Simulation summary

When a two-dimensional crystal of GaInTe₂ is calculated with PBE, the electron affinity is 3.85 eV.

When a two-dimensional crystal of monoclinic PtSnSe₄ (P2/m, monoclinic) (thickness 1 layer) is calculated with r²SCAN+rVV10, the electron affinity is 4.75 eV.

Experiment gives PbS (Fm-3m) an electron affinity of 4.6 eV (300 K). We ran revTPSS on the (001) facet of galena (PbS) (Fm3̄m, cubic) (6.0 Å thick film) and found that its electron affinity is 2.67 eV.

When the neutral Te vacancy (next to 3 Ge and 3 Sb) in a sheet of GeSb₂Te₄ (28 atoms/cell) is calculated with PBEsol (remark: doubtful), the electron affinity is 4.23 eV.

We ran vdW-DF-cx on a two-dimensional crystal of orthorhombic Mo₂SeTe₃ (Pmn2₁, orthorhombic) (thickness 1 layer) (remark: doubtful) and found that its electron affinity is 3.79 eV.

We ran HSE06 on As on a lattice site in a sheet of C (sublattice concentration 1/32) (remark: doubtful) and found that its electron affinity is 3.87 eV.

When the (11-20) surface of Al2PAs (R3m) (7.9 Å film) is calculated with PBE+D3(BJ), the electron affinity is 4.33 eV.

We ran PBEsol on tetragonal GeSiO₄(100) (P4̄2₁m, tetragonal) (4.4 Å thick film) and found that its electron affinity is 4.16 eV.

When a film with its surfaces parallel to the (0001) planes of GeO₂ (approximately 10 Å thick) is calculated with PBEsol, the electron affinity is 5.06 eV.

We ran rev-vdW-DF2 on a two-dimensional crystal of CdCl2-type CoCl₂ (R3̄m, rhombohedral) (3-layer) (remark: doubtful: the run may have ended in a false, metastable or unconverged electronic or spin state) and found that its electron affinity is 6.30 eV.

When monoclinic Sn₄Pb₂Se₃Te₃(110) (P2/m, monoclinic) (7.6 Å thick film) is calculated with PBE, the electron affinity is 4.36 eV.

We ran PBE on a two-dimensional crystal of hexagonal Ga₂SeS (P6₃mc, hexagonal) (thickness 1 layer) (remark: doubtful) and found that its electron affinity is 3.96 eV.

We ran HSE06 on a two-dimensional crystal of monoclinic MoSeTe (Cm, monoclinic) (thickness 1 layer) and found that its electron affinity is 3.50 eV.

When a sheet of BiSbSeTe2 (R3m) (3 layers) is calculated with PBE+D3(BJ) (remark: doubtful), the electron affinity is 4.44 eV.

When trigonal InSc₂N₃(101̄0) (P3̄m1, trigonal) (11.1 Å thick film) is calculated with PBEsol, the electron affinity is 3.41 eV.

We ran revPBE on hexagonal Rb₂CO₃(101̄1) (P6₃/mcm, hexagonal) (6.1 Å thick film) and found that its electron affinity is 0.87 eV.

When the (010) surface of LaLuO3 (P21/m) (7.5 Å film) is calculated with PBE, the electron affinity is 1.42 eV.

In experiments on Sb2Se3 (Pnma), the electron affinity is 4.15 eV. When a two-dimensional crystal of rhombohedral Sb₂Se₃ (3-layer) is calculated with HSE06, the electron affinity is 4.89 eV.

Measurements on GaAs (F-43m) find an electron affinity of 4.07 eV (300 K). We ran PBE+D3 on 2H-GaAs(112̄0) (10.0 Å thick film) and found that its electron affinity is 3.69 eV.

When a two-dimensional crystal of monoclinic AlCl₃ (C2/m, monoclinic) (4-layer) is calculated with LDA, the electron affinity is 2.85 eV.

When the (001) surface of ScAlO3 perovskite (Pnma) (7.5 Å film) is calculated with LDA, the electron affinity is 3.19 eV.

When orthorhombic Al₂InP₃(100) (Imm2, orthorhombic) (8.0 Å thick film) is calculated with HSE06@PBE, the electron affinity is 3.84 eV.

We ran r2SCAN on the (11-20) surface of CsCd4As3 (R-3m) (11.2 Å film) and found that its electron affinity is 3.79 eV.

When the (010) surface of MgZn3O4 (Amm2) (11.9 Å film) is calculated with PBE, the electron affinity is 5.78 eV.